{"formula": "antiparallel bilayer of boron phosphide on MoS2 in AbA Ba stacking", "case": "sites lettered from the bottom, anions in capitals, strained to a common lattice", "xc": "optB86b-vdW", "remark": "not checked against measurements; sensitive to the choice of valence shells", "distance from the top atomic plane of the lower layer to the bottom atomic plane of the upper layer [Å]": 3.440}
{"formula": "zinc blende AlAs", "case": "oxygen interstitial, in the lowest form on its migration path", "xc": "HSE", "remark": "a rival form or path lies close; not checked against measurements", "isotropic elastic dipole in charge state -2 with the Fermi level at the VBM (positive for lattice expansion) [eV]": 1.3}
{"formula": "amorphous InGaZnO4 of low density (4.75 g/cm³)", "case": "O atom (bonded to 1 In and 2 Ga at 1.84 to 2.18 Å), defect-free, quenched sample 3", "xc": "r²SCAN", "remark": "such values missed their lab check; a learned potential made the glass", "¹⁷O quadrupolar coupling constant C_Q [MHz]": 5.79, "η (EFG)": 0.16}
{"formula": "gas-phase dissociative ionization e⁻ + SiCl3(NHMe) → SiCl3 + NHMe⁺ (rearranged) + 2 e⁻", "xc": "B2GP-PLYP-D3(BJ)//ωB97X-D3(BJ)", "remark": "not checked against measurements", "thermodynamic energy threshold E_thr at 0 K [eV]": 10.37}
{"formula": "TaAs", "sg": "I4₁md, No. 109", "case": "freestanding [100]-oriented nanowire, 0.44 nm in diameter,, 3 atoms per repeat, as TaAs2, 300 K, current along the wire", "xc": "RPBE on rescaled r2SCAN geometries", "remark": "not checked against measurements; the relaxation wasn't fully converged", "ballistic conductance [G₀]": 1.72, "ballistic conductance per unit area [×10¹⁵ S/m²]": 0.863, "ballistic conductance per area normalized to the bulk value": 21.3, "(σ/τ)/(σ/τ)_bulk at equal constant τ": 18.5, "G↑/(G↑ + G↓) in the ballistic limit (↑ = majority spin) [%]": 100}
{"formula": "NiSi", "sg": "Pnma", "case": "free-standing 0.17 nm thick (010) film, 1 atomic layer, 300 K, current along [001]", "xc": "r²SCAN", "remark": "not checked against measurements; as cut, the layer is separate chains rather than a bonded sheet; partly reconstructed from the ideal cut", "ballistic conductance per unit width for a Fermi level shift of -0.2 eV [G₀/nm]": 3.13, "ballistic conductance per unit width for a Fermi level shift of -0.1 eV [G₀/nm]": 2.56, "ballistic conductance per unit width for a Fermi level shift of +0.1 eV [G₀/nm]": 1.25, "ballistic conductance per unit width for a Fermi level shift of +0.2 eV [G₀/nm]": 0.884}
{"formula": "monoclinic As₂Se₃", "case": "sodium-for-arsenic substitution, on the 4e site with 3 Se neighbours at a mean 2.42 Å", "xc": "G0W0 from r2SCAN + r2SCAN+rVV10 relaxation energies", "remark": "a charge may not be stable; not converged with the cell's size; not checked against measurements", "(+/0) charge transition level above the VBM [eV]": 0.50}
{"formula": "diamond cubic Si", "case": "complex formed by a substitutional carbon impurity and a carbon interstitial, charge -1, spin 1/2, about C2v symmetry, nucleus: Si with 4 Si at 2.35 to 2.36 Å, 9.24 Å from the atom with the most spin, mean of 4 alike", "xc": "HSE", "Voronoi atomic spin population ρ [electrons]": 0.002}
{"formula": "4H-SiC", "case": "complex formed by a nitrogen-for-carbon substitution and a nitrogen interstitial, 4H polytype, charge +1, spin 1/2, on the quasi-cubic site of C, about Cs symmetry, nucleus: C with 1 N at 1.38 Å and 2 Si at 1.80 Å, with the most spin", "xc": "HSE", "¹³C hyperfine A-tensor eigenvalue closest to zero [MHz]": -0.13, "¹³C hyperfine principal value A2 (intermediate in magnitude) [MHz]": 2.22, "¹³C hyperfine tensor eigenvalue with the largest absolute value [MHz]": 192, "core spin-polarisation contribution to the ¹³C Fermi contact term [MHz]": -73.6}
{"formula": "MgRuSn4", "sg": "I4/mcm", "case": "r2SCAN structure", "xc": "PBEsol + Boltzmann transport with a constant relaxation time", "remark": "the same calculation in r2SCAN missed its lab check on Hall coefficients for a constant mean free path; the mean Hall coefficient's sign depends on the scattering that is assumed; so anisotropic that a polycrystal's value can lie far from the mean", "ordinary Hall coefficient for B ∥ a and ωcτ ≪ 1 at 295 K (RH < 0 for electrons) [×10⁻¹⁰ m³/C]": 6.66, "low-field ordinary RH (295 K, H ∥ c) [×10⁻¹⁰ m³/C]": 9.69, "low-field ordinary Hall constant at 295 K, averaged over field directions (positive if hole-like) [×10⁻¹⁰ m³/C]": 7.67}
{"formula": "dissociative attachment process e + AlCl₃(PH₃) → Cl⁻ + AlCl₂(PH₃) in the gas phase", "xc": "r2SCAN-D4//ωB97X-D3(BJ)", "remark": "not checked against measurements", "thermodynamic energy threshold E_thr at 0 K [eV]": 1.51}
{"formula": "the reaction Ni(EtCp)* → Ni* + (EtCp)* on Ni(111)", "xc": "RPBE//rev-vdW-DF2", "remark": "this method puts whole depositions too far uphill", "ΔEr (each adsorbed species calculated separately) [eV]": 0.85}
{"formula": "the aqueous cleavage of the Zr-O bond of Zr(OH)2F-OZr(OH)3 (a cluster model of ZrO2) by HCl", "case": "3 further explicit waters, etchant at 1 mol/L, its parts already together, a path on which the metal first binds the new group", "xc": "ωB97M-V/SMD//B3LYP-D4", "remark": "this method missed its lab check; the change with temperature is unreliable; the metal has fewer neighbors than in many solids, so may react far more easily than its film; the metal may hold too few waters; ωB97M-V's barriers on metals are below measured ones; forms with a further bridge, which can be much lower, were left out", "effective activation Gibbs energy at 80 °C (maximum rise above the lowest preceding minimum, reactants included) [kJ mol⁻¹]": 54.4, "log10 of the reaction rate per bond in 1/s from the Eyring equation at 80 °C with the preassociated etchant complex at 1 M": 4.8}
{"formula": "pristine Cu(111)", "case": "HfCl4 adsorbed on a full inhibitor layer of hexanethiol (bound by HexSH → C6H13S* + ½ H2; 6.1 per nm²), 1.48 nm² cell", "xc": "rev-vdW-DF2//r2SCAN+rVV10", "remark": "not checked against measurements", "non-dissociative adsorption energy (negative if bound) [eV]": -0.25}
{"formula": "the gas-phase dissociation VO(OH) → V(OH) + O", "xc": "CCSD(T)//ωB97X-D3(BJ)", "remark": "not checked against measurements; some of this molecule's thresholds have a large triples correction", "bond dissociation energy at 0 K [eV]": 6.69}
{"formula": "PO(OMe)3 adsorbed on α-cristobalite SiO2(101) with 4.9 single silanols per nm²", "case": "coverage 0.61 per nm², intact", "xc": "r2SCAN+rVV10", "remark": "this method missed its lab check", "energy of adsorption, negative when adsorption is favorable [eV]": -1.06}
{"formula": "vapor-phase oxidative addition (OA) step Co(CO)₂(NO) + CH₄ → CoH(CH₃)(CO)₂(NO)", "xc": "ωB97M-V//ωB97X-D3(BJ)", "remark": "this method missed its lab check on transition metals' reaction enthalpies; spin-contaminated; a species has a lower, rearranged form; the path may end in a higher isomer of the product", "ΔrH(298 K) [kJ mol⁻¹]": 97.8, "ΔGr at 1 bar and 100 °C [kJ mol⁻¹]": 153.6, "ΔGr at 1 bar and 200 °C [kJ mol⁻¹]": 168.6, "ΔGr at 1 bar and 300 °C [kJ mol⁻¹]": 183.3, "ΔGr at 1 bar and 400 °C [kJ mol⁻¹]": 197.8}
{"formula": "hexagonal La2O3", "sg": "P-3m1", "case": "N on O's site next to a vacancy of O, in its lowest form at each charge", "xc": "HSE", "remark": "not checked against measurements", "ΔV_rel (q = +1, EF = EV) [Å³]": 4.1, "ΔV_rel (q = +1, EF = EC) [Å³]": 4.9, "dE_f/dε_∥ ((001) biaxial strain, tension positive, charge state +1, EF = E_VBM) [meV/%]": 17, "strain sensitivity of the defect formation energy under [100] uniaxial tensile stress, signed minimum over orientations (q = +1, Fermi level at VBM) [meV/%]": -8, "strain coefficient of the formation energy (tension positive) for uniaxial loading along [100] with free lateral relaxation, most positive over orientations, charge +1, Fermi level at EV [meV/%]": 8}
{"formula": "InF₃(01-12)", "case": "reaction InBr* + F* + SiBr4(g) → InBr2* + SiFBr3(g) at a top In atom (originally bonded to 6 F), 1.17 nm² cell", "xc": "RPBE//r2SCAN+rVV10", "remark": "not checked against measurements; a state may be metastable", "reaction energy of the ligand's uptake [eV]": -0.32}
{"formula": "the reaction TiH* → Ti* + H* on N/Ti-terminated TiN(100)", "xc": "optB88-vdW//rev-vdW-DF2", "remark": "this method puts whole depositions too far uphill", "ΔEr (each adsorbed species calculated separately) [eV]": 0.84}
{"formula": "kingstonite (Rh₃S₄)", "case": "r2SCAN structure, axes c < a < b", "xc": "r2SCAN with spin–orbit coupling", "ratio λ/⟨σ⟩ of mean free path to direction-averaged conductivity (constant λ) [×10⁻¹⁶ Ω m²]": 65.6}
{"formula": "second intermediate in the aqueous cleavage of the Hf-O bond of Hf(OH)3-OSi(OH)3 (a cluster model of a silicate of Hf) by HF with H3O⁺", "case": "3 further explicit waters, etchant at 1 mol/L, its parts already together, a path on which the metal first binds the new group; at this point: with the bond whole and a new group other than water on the metal", "xc": "B3LYP-D4/C-PCM", "d(Hf–O) for the bond to the leaving group [Å]": 2.286, "interatomic distance between Hf and F in the new bond [Å]": 1.976, "angle between the newly bound group and the leaving group at the reaction center [degrees]": 166}
{"formula": "a-In–Ga–Zn–O with cation ratio In:Ga:Zn = 3:1:1", "case": "O atom (bonded to 2 In, 1 Ga and 1 Zn; 3.09 Å from the defect) at an O vacancy (charge +2; the missing O was bonded to 2 In and 2 Zn; nearest metals Zn at 2.2 Å, Zn at 2.7 Å, In at 2.9 Å, Ga at 3.1 Å and Ga at 3.1 Å)", "xc": "r²SCAN", "remark": "such values missed their lab check; a learned potential made the glass", "¹⁷O quadrupolar coupling constant C_Q [MHz]": 1.65, "η (EFG)": 0.21}
{"formula": "gas-phase fragmentation of the MnI anion to I⁻ and neutral Mn", "xc": "ωB97M-V//ωB97X-D3(BJ)", "remark": "not checked against measurements", "0 K dissociation energy [eV]": 0.77}